At the HSE06-D3(BJ)//r2SCAN+rVV10 with a CCSD(T) cluster correction level, the etch step (*N)2(*NH)SiBr + HF(g) → (*N)2SiBrF···*NH2 (HF adding across the Si-N back bond (to *NH)) on β-phase Si₃N₄ (0001) surface functionalized with NH₂ at 6.0 groups/nm² and NH at 6.0 groups/nm² (simulation cell of 1.50 nm²) (remark: not checked against measurements) shows a binding energy of the reactant to the surface (negative if bound) of -0.75 eV.
At the r2SCAN+rVV10 level, the reaction O-Si(OEt)3* + H2 → O-SiH(OEt)2* + EtOH (co-reactant's ligand exchange; following O-H* + Si(OEt)4 → O-Si(OEt)3* + EtOH; the grafted Si is bonded to one O of the surface) on α-cristobalite SiO2(101) with 4.9 single silanols per nm² (1.63 nm² cell) (remark: not checked against measurements) shows an initial-state adsorption energy ΔE_ads (negative if energetically favourable) of -0.06 eV, a reaction energy from separated reactants to separated products of 1.32 eV, a relative energy of the adsorbed product state before desorption (separated reactants = 0) of 0.80 eV and a desorption energy of the gas-phase product of 0.52 eV.
At the rev-vdW-DF2//r2SCAN+rVV10 level, the reaction Ge2H6(g) → GeH3* + GeH3* (dissociative adsorption) at two top atoms that face each other across a trough (bare Si and bare Si) on otherwise H-covered Si(110) (1.25 nm² cell) (remark: not checked against measurements) shows a binding energy before reaction (negative if bound) of -0.50 eV and a reaction energy ΔE, separated reactants → product of -2.33 eV.
According to HSE06-D3(BJ)//r2SCAN+rVV10 with a ωB97M-V cluster correction, the reaction GeH3SiH3(g) → GeH2SiH3* + H* (dissociative adsorption) at two bonded surface atoms (bare Ge and bare Ge) on otherwise H-saturated Ge(110) (A = 1.36 nm² per surface cell) (remark: not checked against measurements) has a binding energy before reaction (negative if bound) of -0.54 eV and a reaction energy ΔE, separated reactants → product of -1.97 eV.